Simulation summary

Q: What does optPBE-vdW give for tetragonal BaZn2SiSn (space group No. 107)?
A: The D(E) averaged from about 0.2 eV below to about 0.2 eV above EF is 0.257 states/eV per atom.